Computed values

When barium iron niobate (P4/mmm) is calculated with LDA (remark: not the ground state; doubtful: it includes the strain energy of another functional's geometry), the ΔEf is -3.00 eV/atom.
We ran SevenNet-0 (machine-learned potential) on the silver indium iridium oxide AgInIr4O8 (F-43m) and found that its volume is 13.2 A^3/atom.